First-principles data

PtRhSe₄ (P2/m, monoclinic)
functional: r2SCAN+rVV10
occupation n_5d per Pt atom: 8.4
centroid of the occupied Pt 5d PDOS (EF = 0): -3.94 eV
occupation n_4d per Rh atom: 7.9
centroid of the occupied Rh 4d PDOS (EF = 0): -2.56 eV
occupation n_4p per Se atom: 4.2
centroid of the occupied Se 4p PDOS (EF = 0): -3.45 eV

Y₂AgIn₂ (Amm2, orthorhombic)
functional: r²SCAN
occupation n_4d per Y atom: 2.1
centroid of the occupied Y 4d PDOS (EF = 0): -1.91 eV
occupation n_4d per Ag atom: 9.7
centroid of the occupied Ag 4d PDOS (EF = 0): -5.27 eV
occupation n_5s per In atom: 1.2
centroid of the occupied In 5s PDOS (EF = 0): -5.83 eV

TlAsF₄ (C2, monoclinic)
functional: r²SCAN
occupation n_6s per Tl atom: 1.9
normalized first moment of the occupied Tl 6s projected density of states about the VBM: -1.85 eV
occupation n_6p per Tl atom: 0.4
normalized first moment of the occupied Tl 6p projected density of states about the VBM: -2.78 eV
occupation n_4s per As atom: 1.5
normalized first moment of the occupied As 4s projected density of states about the VBM: -6.59 eV

Mn₃Sn (Pm3̄n, cubic)
functional: r²SCAN
occupation n_3d per Mn atom: 5.7
centroid of the occupied Mn 3d PDOS (EF = 0): -2.95 eV
occupation n_5s per Sn atom: 1.5
centroid of the occupied Sn 5s PDOS (EF = 0): -8.44 eV
occupation n_5p per Sn atom: 3.6
centroid of the occupied Sn 5p PDOS (EF = 0): -3.55 eV

C₁₈H₁₈Cu₃N₁₈Na₂O₆ (P1̄, triclinic)
functional: r2SCAN+rVV10
occupation n_3d per Cu atom: 9.3
normalized first moment of the occupied Cu 3d projected density of states about the VBM: -2.56 eV
occupation n_2p per C atom: 2.7
normalized first moment of the occupied C 2p projected density of states about the VBM: -5.55 eV
occupation n_2p per O atom: 4.6
normalized first moment of the occupied O 2p projected density of states about the VBM: -5.13 eV

P₂O₃ (P2₁/c, monoclinic)
functional: r2SCAN+rVV10
occupation n_3p per P atom: 1.8
normalized first moment of the occupied P 3p projected density of states about the VBM: -4.59 eV
occupation n_2p per O atom: 4.6
normalized first moment of the occupied O 2p projected density of states about the VBM: -5.17 eV

BaCoAm₂S₅ (I4/mcm, tetragonal)
functional: r²SCAN
occupation n_5p per Ba atom: 6.0
centroid of the occupied Ba 5p PDOS (EF = 0): -12.70 eV
occupation n_3d per Co atom: 7.4
centroid of the occupied Co 3d PDOS (EF = 0): -2.76 eV
occupation n_6d per Am atom: 2.0
occupation n_5f per Am atom: 6.5

MoFeAs (Pnma, orthorhombic)
functional: r²SCAN
occupation n_4p per As atom: 3.6
centroid of the occupied As 4p PDOS (EF = 0): -5.47 eV

K₂Cd(SeO₃)₂ (R3̄m, rhombohedral)
functional: r²SCAN
occupation n_2p per O atom: 5.0
normalized first moment of the occupied O 2p projected density of states about the VBM: -2.28 eV

CaHfGe₂O₇ (C2, monoclinic)
functional: r²SCAN
occupation n_2p per O atom: 5.1
normalized first moment of the occupied O 2p projected density of states about the VBM: -1.96 eV

Nb₄GaSb₂ (I4/mcm, tetragonal)
functional: r²SCAN
occupation n_5s per Sb atom: 1.5
centroid of the occupied Sb 5s PDOS (EF = 0): -10.12 eV
occupation n_5p per Sb atom: 3.4
centroid of the occupied Sb 5p PDOS (EF = 0): -3.48 eV

La₂MgAg₃Ga₄ (P4̄m2, tetragonal)
functional: r²SCAN
occupation n_5d per La atom: 2.1
centroid of the occupied La 5d PDOS (EF = 0): -1.96 eV
occupation n_4f per La atom: 0.1
centroid of the occupied La 4f PDOS (EF = 0): -1.41 eV
occupation n_4d per Ag atom: 9.7
centroid of the occupied Ag 4d PDOS (EF = 0): -5.26 eV

Ba2Co2PaO6 (R-3m)
functional: r2SCAN+U
occupation n_5p per Ba atom: 5.9
normalized first moment of the occupied Ba 5p projected density of states about the VBM: -13.04 eV
occupation n_3d per Co atom: 7.4
normalized first moment of the occupied Co 3d projected density of states about the VBM: -2.33 eV
occupation n_6d per Pa atom: 1.7
normalized first moment of the occupied Pa 6d projected density of states about the VBM: -4.46 eV

Rb₃Ac₂UTe₆ (C2/m, monoclinic)
functional: r2SCAN+rVV10
occupation n_5f per U atom: 3.2
normalized first moment of the occupied U 5f projected density of states about the VBM: -0.09 eV
occupation n_5s per Te atom: 1.7
normalized first moment of the occupied Te 5s projected density of states about the VBM: -10.85 eV
occupation n_5p per Te atom: 4.7
normalized first moment of the occupied Te 5p projected density of states about the VBM: -2.51 eV

CaRh2In3 (Cmcm)
functional: r²SCAN
occupation n_4d per Rh atom: 8.5
centroid of the occupied Rh 4d PDOS (EF = 0): -2.28 eV
occupation n_5s per In atom: 1.2
centroid of the occupied In 5s PDOS (EF = 0): -5.85 eV
occupation n_5p per In atom: 2.1
centroid of the occupied In 5p PDOS (EF = 0): -3.09 eV

Ba2PtSb2 (C2/m)
functional: r2SCAN+rVV10
occupation n_5p per Sb atom: 4.2
centroid of the occupied Sb 5p PDOS (EF = 0): -2.01 eV